Computed values

At the r²SCAN+rVV10 level, Cl-doped monolayer MoS2, Cl substituting for S at 11.5 nm⁻² (cell area 1.40 nm²) shows a surface-modification-induced change in vacuum level relative to the electrostatic potential at the slab center of -1.21 eV.
According to HSE06//r²SCAN+rVV10, α-cristobalite SiO2(101) with 4.9 Q3 silanols per nm² before adsorption, after taking up 1.2 HCl per nm² (cell area 1.63 nm²) has a surface-modification-induced change in vacuum level relative to the electrostatic potential at the slab center of 0.28 eV.
According to HSE06//r²SCAN+rVV10, hydroxylated m-ZrO2(-111) (4.5 bridging OH/nm²) after adsorption of 4.5 HF/nm² (cell area 1.33 nm²) (remark: a rebuilt layer, which a real surface needn't reach) has a surface-modification-induced change in vacuum level relative to the electrostatic potential at the slab center of 0.74 eV.
At the HSE06//r²SCAN+rVV10 level, 1.3 nm⁻² HCl adsorbed on β-Si3N4(0001) with 6.0 nm⁻² NH2 and 6.0 nm⁻² NH (cell area 1.50 nm²) shows a surface-modification-induced change in vacuum level relative to the electrostatic potential at the slab center of 1.75 eV.
At the RPBE//r²SCAN+rVV10 level, β-Ga2O3(010) prehydroxylated to 5.8 terminal and 5.8 bridging OH per nm² and then modified by exchanging 0.7 OH per nm² for Br (cell area 1.37 nm²) shows a surface-modification-induced change in vacuum level relative to the electrostatic potential at the slab center of 0.32 eV.
At the r²SCAN+rVV10 level, initially bare bixbyite In2O3(111), after replacing 6.8 O per nm² by S (cell area 1.78 nm²) shows a surface-modification-induced change in vacuum level relative to the electrostatic potential at the slab center of 1.10 eV.
According to HSE06//r²SCAN+rVV10, HCl/AlN(10-10) (6.5 molecules nm⁻² adsorbed on the clean surface) (cell area 0.93 nm²) has a surface-modification-induced change in vacuum level relative to the electrostatic potential at the slab center of 2.36 eV.
According to HSE06//r²SCAN+rVV10, Si(110):H with one H on every top-layer Si atom, plus 4.8 adsorbed H per nm² (cell area 1.25 nm²) (remark: a rebuilt layer, which a real surface needn't reach; r2SCAN+rVV10 missed its lab check on level shifts) has a surface-modification-induced change in vacuum level relative to the electrostatic potential at the slab center of 0.06 eV.
According to r²SCAN+rVV10, initially clean amorphous HfO2 after adsorption of 5.0 HF/nm² (cell area 1.20 nm²) (remark: a rebuilt layer, which a real surface needn't reach; one patch of a glass that a learned potential made) has a surface-modification-induced change in vacuum level relative to the electrostatic potential at the slab center of -0.04 eV.
At the RPBE//r²SCAN+rVV10 level, initially bare Si0.5Ge0.5(100), with buckled dimers (p(2×2)), after adsorbing 4.9 F per nm² (cell area 1.23 nm²) (remark: a rebuilt layer, which a real surface needn't reach; one random arrangement of the alloy; r2SCAN+rVV10 missed its lab check on level shifts) shows a surface-modification-induced change in vacuum level relative to the electrostatic potential at the slab center of 0.74 eV.
At the rev-vdW-DF2//r²SCAN+rVV10 level, HF/InP(110) (0.7 molecules nm⁻² adsorbed on the clean surface) (cell area 1.47 nm²) (remark: r2SCAN+rVV10 missed its lab check on level shifts) shows a surface-modification-induced change in vacuum level relative to the electrostatic potential at the slab center of 0.26 eV.
At the r²SCAN+rVV10 level, (101)-oriented anatase-phase TiO2 with HCl adsorbed on its previously bare surface at an areal density of 3.4 nm⁻² (cell area 1.16 nm²) shows a surface-modification-induced change in vacuum level relative to the electrostatic potential at the slab center of 0.68 eV.